Calculations on the band of the Si-N stretch of NH2 bonded to Si (mixed with the motion of the slab's own bonds; 7 modes per cell) at the reacting site before the step N-H* + MoCl5 → N-MoCl4* + HCl on (0001) face of beta-Si3N4 carrying 6.0 NH2 sites and 6.0 NH sites per nm² (1.5 nm² supercell) with r²SCAN+rVV10 (remark: not checked against measurements) yield an IIR per cell (E ⊥ surface) of 150 km/mol.
With HSE06 on r²SCAN+rVV10 geometries, we obtain for rock-salt GaN co-doped with 8.33 at.% Be and 8.33 at.% Si (cation basis) (unstressed, disorder represented by a single Ga40Be4Si4N48 quasirandom cell) (remark: not checked against measurements) a valence band edge relative to the wurtzite VBM, with levels aligned at the anions of -0.06 eV and a ΔCBM vs. wurtzite, anion alignment of -1.09 eV.